DFT results

[DFT (PBE)] Ta2Nb2TiC5 (Cm): atomic volume = 11.1 Å³/atom
[DFT (PBEsol)] hexagonal Li1 Na1 Se2 (P63/mmc, No. 194): electron effective mass m* = 0.28 m_0
[rigid-ion Morse (force field)] tetragonal O6 Sn1 Sr2 Zr1 (P4/mmm, No. 123): atomic volume = 14.0 Å³/atom
[PBE+U] TlCoW2O8 (P1): maximum site-projected spin moment = 3.170 Bohr magnetons
[DFT-LDA] tetragonal Al1 Nb1 O6 Pb2 (P4/mmm, No. 123), +1.5% biaxial strain in the (001) plane: atomic volume = 12.1 Å³/atom
[DFT (PBEsol)] orthorhombic Ge1 Mo1 Si3 W1 (Amm2, No. 38) (remark: doubtful): density of electronic states g(E) within roughly 0.2 eV on either side of the Fermi level = 0.105 states/eV per atom
[DFT (PBE)] LaSn2 (Cmmm): density of electronic states g(E) within roughly 0.2 eV on either side of the Fermi level = 0.514 states/eV per atom
[DFT (PBEsol)] TaMoS3Se (P3m1), +1% biaxial strain in the (0001) plane: density of electronic states g(E) within roughly 0.2 eV on either side of the Fermi level = 0.437 states/eV per atom